{"formula": "MgNb2O4", "sg": "Pnnm", "xc": "HSE06 hybrid DFT", "static εr": 11.6}
{"formula": "Ta8MoGa2Sn", "sg": "P42/mmc, tetragonal", "xc": "r2SCAN, intrinsic part, bands filled at 300 K", "spin-Hall conductivity (SHC) at the r²SCAN level [ħ/e S/cm]": -540, "unconventional spin Hall conductivity (r²SCAN, spin polarisation along the spin flow) [ħ/e S/cm]": 346}
{"formula": "Bi2MgO6", "sg": "P42/mnm, tetragonal", "case": "temperature: 300, grain: 50", "xc": "Boltzmann equation in PET-MAD, on a structure that the potential relaxed and DFT didn't", "average lattice thermal conductivity at 300 K from the Boltzmann transport equation with a machine-learned potential [W/(m K)]": 13.19, "BTE-calculated κ_latt in the direction of easiest heat flow at 300 K (ML interatomic potential) [W/(m K)]": 13.66, "smallest eigenvalue of κ_lat (ML potential, phonon BTE, T = 300 K) [W/(m K)]": 12.24, "ratio of maximum to minimum directional lattice thermal conductivity at 300 K from the Boltzmann transport equation with a machine learning interatomic potential": 1.12, "κL,avg (300 K, isotopically pure, BTE, MLIP) [W/(m K)]": 13.23, "mean relative phonon linewidth at 300 K (BTE, machine-learning potential) [%]": 1.25}
{"formula": "Na8Li(CN2)3(N3)3", "sg": "Pm-3m, cubic", "case": "(321) surface plane", "xc": "r2SCAN meta-GGA", "remark": "perhaps lowered by a distortion", "surface energy γ [J/m²]": 0.57}
{"formula": "La3YIn4Bi4Sb4", "sg": "Pm", "case": "(001) surface", "xc": "r2SCAN+rVV10", "surface energy γ [J/m²]": 0.83}
{"formula": "TiVMn3Fe4Si3", "sg": "P3m1, trigonal", "case": "j: 0.95, double counting: fixed, bands: r2scan, kelvin: 600", "xc": "r2SCAN+DMFT at 600 K with J = 0.95 eV and a fixed double counting, paramagnetic, with an assumed rate for phonons", "remark": "with mostly assumed scattering", "DMFT-calculated dc resistivity in the PM phase at 600 K [μΩ-cm]": 1759, "thermopower S (DMFT, PM phase, 600 K) [μV/K]": 62}
{"formula": "ordered CdSb0.5As0.5", "sg": "Pca21, orthorhombic", "xc": "r2SCAN+rVV10", "κ_lat along the a axis at 300 K from the phonon Boltzmann equation in r2SCAN [W/(m K)]": 1.00, "lattice thermal cond. κ_latt ∥ b (T = 300 K, r2SCAN, Boltzmann eq.) [W/(m K)]": 1.25, "c-axis κ_lat at 300 K from first-principles Boltzmann transport (r²SCAN) [W/(m K)]": 1.02, "mean free path above which phonons carry half of the heat at 300 K (Boltzmann transport, r²SCAN) [nm]": 57.7, "directionally averaged lattice thermal conductivity κl at 300 K for a monoisotopic composition (Peierls–Boltzmann equation, r2SCAN) [W/(m K)]": 1.09, "r2SCAN Boltzmann-transport lattice thermal conductivity κl along the best-conducting direction at 300 K [W/(m K)]": 1.25}
{"formula": "Mg2Ir3Si", "sg": "P63/mmc", "xc": "r2SCAN meta-GGA", "calculated density [g cm⁻³]": 11.78, "E_hull (compound itself excluded from the hull) [meV/atom]": 48, "cohesion energy [eV atom⁻¹]": 5.47, "density of states at the Fermi level [per eV per atom]": 0.61}